Simulation summary

Formula  System  Functional  Remark  ¹⁷O quadrupolar coupling constant C_Q [MHz]  Electric-field-gradient (EFG) asymmetry η
amorphous InGaZnO4 quenched at 270 K/ps  O atom (bonded to 2 In and 2 Zn; 3.70 Å from the defect) at interstitial H (charge +1; as a hydroxyl; nearest metals Ga at 2.5 Å, In at 2.7 Å, Zn at 3.0 Å, In at 3.2 Å and Ga at 3.6 Å)  r2SCAN  such values missed their lab check; a learned potential made the glass  -1.68  0.61
amorphous indium gallium zinc oxide with an atomic ratio of In:Ga:Zn = 3:1:2  O atom (bonded to 2 In and 2 Zn; 3.54 Å from the defect) at an O vacancy holding one H (charge +1; as H on metal; the missing O was bonded to 3 In; nearest metals In at 2.0 Å, In at 2.3 Å, In at 2.5 Å, Zn at 3.6 Å and In at 3.7 Å)  r2SCAN  such values missed their lab check; a learned potential made the glass  3.53  0.80